| Crystal | Symmetry | Case | Theory | Remark | Pressure coefficient of ε(0/-1) − E_V [meV/GPa] | Pressure dependence of the (0/-1) level depth below E_C, d(E_C − E_T)/dP [meV/GPa] |
|---|---|---|---|---|---|---|
| quartz (SiO2) | P3221 | pair made of Ga incorporated on the Si sublattice and Mg incorporated on the Si sublattice, lowest formation energy configuration for each q | DFT-HSE06 | depends on the cell's size; not checked against measurements | 178 | -73 |